formula & symmetry & case & theory & remark & result \\
\hline
amorphous SiO$_{2}$ with 4.1 OH groups/nm² & - & N atom (in a molecule with no bond to the surface; bonded to 2 C and Si; accepting an H bond from O) of intact adsorbed SiH3(NiPr2), adsorbed at an areal density of 0.69/nm² & HSE06 ΔSCF on r2SCAN+rVV10 geometries & not checked against measurements; one small patch, and a learned potential made the glass; the surface is metastable, as it has a lower form; at best metastable, as a reacted form is lower & N 1s core-electron binding energy shift (ΔCEBE) relative to N attached to 2 C and Si in an isolated SiH$_{3}$(NiPr$_{2}$) molecule 0.74 eV \\
Mo(110), with half a layer of O in threefold hollows (2×1) & - & N atom (bonded to N and C, and to 2 Mo of the surface) of intact adsorbed benzotriazole, coverage 0.89 per nm² & r2SCAN ΔSCF on r2SCAN+rVV10 geometries & not checked against measurements & core-level N 1s binding-energy shift (relative to N bonded to N and C in gaseous benzotriazole, after adding the adsorbate-free surface's work function) -0.46 eV; initial-state part of the N 1s shift (relative to N bonded to N and C in gaseous benzotriazole, after adding the adsorbate-free surface's work function) 2.89 eV; final-state (screening) part of the N 1s shift (relative to N bonded to N and C in gaseous benzotriazole, after adding the adsorbate-free surface's work function) -3.35 eV \\
hydroxylated ($\bar{1}$11) face of monoclinic-phase HfO$_{2}$ bearing 2.3 terminal and 2.3 bridging OH groups per square nanometer & - & N atom (bonded to 2 H and N, and to Hf of the surface; donating an H bond to O) of intact adsorbed N2H4, adsorbed at an areal density of 0.76/nm² & HSE06 ΔSCF on r2SCAN+rVV10 geometries & not checked against measurements & BE(N 1s) − BE(N 1s, N bonded to 2 H and N in N$_{2}$H$_{4}$ gas) -0.30 eV \\
wurtzite gallium mononitride & P6$_{3}$mc & N vacancy defect, charge +1, atom: N with 4 Ga at 1.92 to 1.98 Å, 3.2 Å from the defect & r2SCAN ΔSCF & such values missed their lab check & binding-energy shift of the N 1s photoemission peak from its position in the defect-free material 0.45 eV; initial-state contribution to the N 1s core-level shift relative to the perfect crystal 0.56 eV; final-state term of the N 1s CLS (referenced to the defect-free bulk) -0.11 eV \\
β-Si$_{3}$N$_{4}$ (0001) with surface densities of 6.0 nm⁻² for NH$_{2}$ and 6.0 nm⁻² for NH & - & N atom (in C2H11AlHfN3; bonded to 2 H and Hf; accepting an H bond from N) of the adsorbed product of the step Hf-N-H* + AlMe3 → Hf-N-AlMe2* + CH4 (earlier: HfCl4 binds at N-H and loses Cl as HCl, then NH3 replaces the grafted group's Cl with NH2, releasing HCl (three times)), adsorbed at an areal density of 0.67/nm² & HSE06 ΔSCF on r2SCAN+rVV10 geometries & not checked against measurements; the product may have lower forms & ΔE$_{B}$(N 1s) relative to N bound to 3 H in NH$_{3}$(g) -4.81 eV \\
(2×1)-reconstructed Si(100) surface with each dimer atom capped by one Cl & - & N atom (in C8H24N4Zr; bonded to 2 C and Zr, and to Si of the surface) of reacted Zr(NMe2)4 (split into C6H18ClN3Zr (with Cl from the slab, with no bond to the surface) and C2H6N (on Si)), adsorbed at an areal density of 0.85/nm² & PBEsol ΔSCF on r2SCAN+rVV10 geometries & not checked against measurements; other products may be lower & binding-energy shift of the N 1s photoelectron peak relative to the N site bonded to 2 C and Zr in the gas-phase TDMAZ precursor 1.06 eV \\
clean Ru(0001) surface & - & N atom (in C6H18N3Si; bonded to 2 C and Si, and to Ru of the surface; one of 2 alike) of reacted SiH(NMe2)3 (split into C6H18N3Si (on Ru) and H (on Ru)), adsorbed at an areal density of 0.99/nm² & PBEsol ΔSCF on r2SCAN+rVV10 geometries & not checked against measurements; other products may be lower & ΔBE(N 1s) vs. N bonded to 2 C and Si in SiH(NMe2)3(g) (adsorbate-free surface work function added) 0.43 eV \\
orthorhombic disilicon dinitride oxide & Cmc2$_{1}$ & complex formed by an O vacancy defect and Al at the Si position, charge -1, atom: N with 2 Si at 1.69 Å and 1 Al at 1.85 Å, 1.9 Å from the defect & HSE06 ΔSCF on r2SCAN geometries & such values missed their lab check & binding-energy shift of the N 1s photoemission peak from its position in the defect-free material -1.58 eV \\
pristine surface of amorphous InGaZnO$_{4}$ & - & N atom (in H8NSi3; bonded to 3 Si, and to Zn of the surface) of reacted trisilylamine (split into H8NSi3 (on O and Zn) and H (on Ga)), adsorbed at an areal density of 0.86/nm² & HSE06 ΔSCF on r2SCAN+rVV10 geometries & not checked against measurements; one small patch, and a learned potential made the glass; other products may be lower & ΔE$_{B}$(N 1s) relative to N bound to 3 Si in SiH$_{3}$(NSi$_{2}$H$_{6}$)(g) 0.86 eV \\
AlN(0001) with NH$_{3}$ adsorbed on a quarter of the first-layer Al atoms and NH$_{2}$ on all the others & - & surface N atom (bonded to 4 Al; 2.5 Å below the surface's top heavy atom; one of 12 alike) & HSE06 ΔSCF on r2SCAN+rVV10 geometries & its lab check passed, but had no case like this; the slab has an unscreened polarization field; the slab's own field lowers the top's lines by roughly 0.55 eV against the substrate's & ΔE$_{B}$(N 1s) relative to the substrate line -0.21 eV \\
Al$_{0.25}$Ga$_{0.75}$N/Si$_{3}$N$_{4}$ heterostructure formed on the polar surfaces of Al$_{0.25}$Ga$_{0.75}$N & - & N atom (bonded to 1 H at 1.01 Å, 1 Al at 1.89 Å and 2 Ga at 1.93 to 1.95 Å; 1.0 Å into the Al0.25Ga0.75N from the interface at the N face (000-1) of Al0.25Ga0.75N) in a stack & r2SCAN ΔSCF on HSE06 geometries & atoms' shifts narrowly missed their lab check; one small model of the interface & N 1s CLS vs. mean BE inside Al$_{0.25}$Ga$_{0.75}$N 0.86 eV \\